Compound & Space group & Theory & Computed electronic band gap [eV] \\
\hline
KTe & No. 194 & HSE06 & 1.46 \\